DFT results

grain boundary diffusion of Cd along the Σ5 (210)[001] symmetric tilt grain boundary in fcc Cu; DFT (r2SCAN) (remark: this method missed its lab check); activation energy for diffusion along [001] (including any defect formation energy) 1.39 eV; activation energy for diffusion along [1-20] (including any defect formation energy) 1.39 eV
Ga diffusion along the Σ5 (210)[001] symmetric tilt grain boundary in fcc Al; DFT (PBEsol) (remark: the same calculation in r2SCAN missed its lab check); activation energy for diffusion along [001] (including any defect formation energy) 0.54 eV; activation energy for diffusion along [1-20] (including any defect formation energy) 0.80 eV